First-principles data

| compound | symmetry | case | method | remark | result |
|---|---|---|---|---|---|
| CaPS3 | - | substitutional selenium on the phosphorus site in a sheet, 1-in-6 replacement | PBEsol+D3(BJ) | doubtful: the cell's symmetry or starting geometry may have kept it from a lower structure | valence band maximum below the vacuum level 5.87 eV |
| BaMg2LaCo | P4/mmm, No. 123 | neutral lanthanum vacancy defect, 30-atom host supercell | r2SCAN+SOC | - | near-Fermi-level density of states (DOS, window half-width ≈ 0.4 eV) 0.748 states/eV per atom |
| Mg2Cd2S3Se | Cm, No. 8 | (010) face, film 8.2 angstroms in thickness | PET-OMat-S (machine-learned potential) | - | E_surf 0.37 J/m^2 |
| CuFeSb | R-3m, No. 166 | substitutional palladium on the copper site (6-fold site), 1-in-8 replacement | DFT-PBEsol | - | ΔE_sub 0.01 eV |
| CrPd2O6 | - | sheet | PBEsol+U | - | valence band maximum below the vacuum level 7.54 eV |
| Sc3Sb2Te | C2/m, No. 12 | - | DFT-PBEsol | doubtful: it relaxed to a cell whose proportions differ from the given one's by over 8% | atomic volume 24.4 Å^3/atom |
| Pd3In | Pm-3m, No. 221 | substitutional arsenic on the indium site, 1-in-8 replacement | DFT-r2SCAN | - | near-Fermi-level density of states (DOS, window half-width ≈ 0.4 eV) 0.699 states/eV per atom |
| anti-NiAs-type niobium(III) nitride | - | substitutional platinum on the niobium site, 1-in-18 replacement | HSE03 | - | near-Fermi-level density of states (DOS, window half-width ≈ 0.4 eV) 0.158 states/eV per atom |